formula	symmetry	method	remark	result
YMgPt6	P4/mmm	r2SCAN meta-GGA	-	mean imaginary dielectric constant ε₂ due to interband transitions at wavelengths of 800 to 2500 nm 38
orthorhombic WCoNi2	Cmcm, No. 63	r2SCAN meta-GGA	-	smallest nickel–nickel separation d_min 2.48 Å; minimum W–Co interatomic distance 2.50 Å
orthorhombic RbGdMgTe3	Cmcm, No. 63	r²SCAN+rVV10	-	DOS effective mass m_d* of the conduction band 19 m_0; N_c at 300 K 2e+21 cm⁻³; gap to the next-higher conduction band in the same spin channel 0.00 eV; hole mass 0.68 m_0; effective hole mass for density of states calculations 1.1 m_0; effective density of states at the valence band edge at 300 K 2.8e+19 cm⁻³
monoclinic C12H10HgSe2	P2_1/c, No. 14	r²SCAN+rVV10 shifted to the HSE06 gap	-	photon energy hν at the 1 per micron onset of direct absorption 3.22 eV; computed absorption onset relative to the band gap 0.25 eV; photon energy hν at the 10 per micron onset of direct absorption 3.27 eV; direct optical absorption coefficient α at λ = 589 nm 0.00 per μm; theoretical maximum power conversion efficiency of a 0.5 μm thick solar cell from direct absorption 2.5 %
monoclinic Rb2Er2HfTe6	C2/m, No. 12	r²SCAN+rVV10	-	V/N 37.4 Å3/atom
trigonal Ba3Cu2RuO9	P-3m1, No. 164	r2SCAN meta-GGA	-	ΔE_f -1.75 eV/atom
rhombohedral Ba7Rh(BO3)6	R-3, No. 148	r2SCAN meta-GGA	-	K/G 2.36; longitudinal sound velocity 4.72 km/s; v_t 2.45 km/s; average sound speed v_avg 2.75 km/s; Θ_D 334 K; minimum lattice thermal conductivity 0.89 W m⁻¹ K⁻¹
tetragonal LaPtSiN	P4/nmm, No. 129	r2SCAN meta-GGA	-	La 5d electron count per atom (filled states) 1.7; band center ε_5d − E_F of occupied La states -3.37 eV; La 4f electron count per atom (filled states) 0.2; band center ε_4f − E_F of occupied La states -2.65 eV; Pt 5d electron count per atom (filled states) 8.9; band center ε_5d − E_F of occupied Pt states -4.82 eV
monoclinic Y6GeP2Se3	C2/m, No. 12	r2SCAN meta-GGA	metallic, and in good metals electrons carry most of the heat	K/G 1.49; longitudinal sound velocity 5.43 km/s; v_t 3.23 km/s; average sound speed v_avg 3.58 km/s; Θ_D 370 K; minimum lattice thermal conductivity 0.80 W m⁻¹ K⁻¹
YPSe3S	P-1	r²SCAN+rVV10	-	electric field gradient V_zz at Y -3.85 ×10²¹ V/m²; asymmetry parameter η of the Y EFG tensor 0.50; electric field gradient V_zz at P -1.73 ×10²¹ V/m²; asymmetry parameter η of the P EFG tensor 0.32; electric field gradient V_zz at S 17.1 ×10²¹ V/m²; asymmetry parameter η of the S EFG tensor 0.10
monoclinic WO2F	Pc, No. 7	r²SCAN+U	-	magnetization M 0.00 μB/atom
orthorhombic KSr2F6	Immm, No. 71	r²SCAN shifted to the HSE06 gap	-	photon energy hν at the 1 per micron onset of direct absorption 3.05 eV; computed absorption onset relative to the band gap 0.24 eV; photon energy hν at the 10 per micron onset of direct absorption 5.30 eV; direct optical absorption coefficient α at λ = 589 nm 0.00 per μm; theoretical maximum power conversion efficiency of a 0.5 μm thick solar cell from direct absorption 2.7 %
monoclinic NbWO5	C2/c, No. 15	r²SCAN+U shifted to the HSE06 gap	-	computed absorption onset relative to the band gap 1.34 eV; photon energy hν at the 10 per micron onset of direct absorption 2.87 eV; direct optical absorption coefficient α at λ = 589 nm 0.36 per μm; theoretical maximum power conversion efficiency of a 0.5 μm thick solar cell from direct absorption 15.4 %
monoclinic La8CoAu2	C2/m, No. 12	r2SCAN meta-GGA	-	Bader volume averaged over La sites 29.0 Å^3; Bader volume averaged over Co sites 30.4 Å^3; Bader volume averaged over Au sites 35.6 Å^3
tetragonal HfNiCu	I4mm, No. 107	r2SCAN meta-GGA	-	plasma frequency 4.44 eV; r.m.s. Fermi speed 5.45 ×10⁵ m/s; ρ_0λ product 14.2 ×10⁻¹⁶ Ω m²; minimum plasma frequency 3.89 eV; largest intraband plasma frequency 4.69 eV; ρ × λ (best axis) 12.9 ×10⁻¹⁶ Ω m²
tetragonal La2Mg	I4/mmm, No. 139	r2SCAN meta-GGA	-	mean imaginary dielectric constant ε₂ due to interband transitions at wavelengths of 800 to 2500 nm 40
monoclinic Na2SnTeO6	P2_1/c, No. 14	r2SCAN meta-GGA	-	K/G 1.48; longitudinal sound velocity 6.92 km/s; v_t 4.13 km/s; average sound speed v_avg 4.57 km/s; Θ_D 604 K; minimum lattice thermal conductivity 1.7 W m⁻¹ K⁻¹
tetragonal SrIrPdSi2	I-4m2, No. 119	r2SCAN meta-GGA	-	interband contribution to ε_2 at 0.5 eV 51; interband contribution to ε_2 at 0.75 eV 38; interband contribution to ε_2 at 1 eV 31; interband contribution to ε_2 at 1.25 eV 18; interband contribution to ε_2 at 1.5 eV 16; interband contribution to ε_2 at 2 eV 11
Ba3LaTc2O9	P63/mmc	r2SCAN meta-GGA	-	ΔE_f -2.66 eV/atom
monoclinic Na3Sr2PaS6	C2/m, No. 12	r²SCAN+rVV10	-	average Na Bader charge 0.87 e; average Sr Bader charge 1.51 e; average Pa Bader charge 2.37 e; average S Bader charge -1.33 e
monoclinic Tl2Rh2PuO6	C2/m, No. 12	r2SCAN meta-GGA	-	ΔE_f -1.51 eV/atom
monoclinic SrSi7N10	Pc, No. 7	r2SCAN meta-GGA	-	energy offset between the first and second valence bands 0.00 eV
Ba2MgAg4Ga3	P-4m2	r2SCAN meta-GGA	-	real dielectric function ε_1(633 nm) -10; imaginary dielectric function ε_2(633 nm) 13
tetragonal TiPd4Zn2Sn	P4/mmm, No. 123	r2SCAN meta-GGA	-	(ρλ)_max (worst transport axis) 11.0 ×10⁻¹⁶ Ω m²
tetragonal Sr2Ag2In	P4/mbm, No. 127	r2SCAN meta-GGA	-	CIE L* 83; CIELAB a* -6; colour coordinate b* 11; colour coordinate C* (CIELAB) 12
rhombohedral KAg2VCl6	R3, No. 146	r²SCAN+U+rVV10	-	conduction-band effective mass parallel to the ab plane 4.5 m_0; c-axis electron effective mass 22 m_0
trigonal LiTlRuCl6	P312, No. 149	r²SCAN+rVV10	-	magnetization M 0.00 μB/atom
orthorhombic BaNdSn2S6	Pmc2_1, No. 26	r2SCAN meta-GGA	-	minimum Sn–S interatomic distance 2.45 Å; minimum Nd–S interatomic distance 2.88 Å; minimum Ba–S interatomic distance 3.15 Å
rhombohedral BaNbF6	R-3m, No. 166	r2SCAN meta-GGA	-	conduction-band effective mass parallel to the ab plane 42 m_0; c-axis electron effective mass 19 m_0
triclinic TlCoFe2Cl8	P-1, No. 2	r²SCAN+U+rVV10	-	DOS(E_F) 0.64 per eV per atom
monoclinic KZrS2F	P2_1/m, No. 11	r2SCAN meta-GGA	-	energy above the convex hull 0.0 meV/atom; E_coh 5.05 eV/atom; crystallographic density D_x 3.05 g/cm3
hexagonal Zr5Si3Bi	P6_3/mcm, No. 193	r2SCAN meta-GGA	-	reflectance dip wavelength 510 nm; dip reflectivity R_dip 46 %